crystal & symmetry & case & method & result \\
\hline
orthorhombic RuB2 & - & (100)-oriented surface, 7.1 Å thick film & r2SCAN+rVV10 & density of states within about 0.2 eV of the Fermi energy 0.298 states/eV per atom \\
RbPS3 & Immm, #71 & neutral antisite S on the P sublattice (S_{P}), periodic cell with 40 atoms & HSE06 & calculated widest DOS gap near the Fermi level EF 1.294 eV; calculated E_gap (HOMO-LUMO) 1.240 eV; total magnetization of the cell 1 Bohr magnetons; largest atomic spin magnetic moment 0.228 Bohr magnetons \\
HfZr2Ga2 & P4/mbm & Al substituting for Ga, 1 in 12 & r2SCAN & substitution energy E_sub 0.46 eV \\
SrCo2Al9 & P6/mmm, #191 & - & BEEF-vdW & density of states within about 0.4 eV of the Fermi energy 0.212 states/eV per atom \\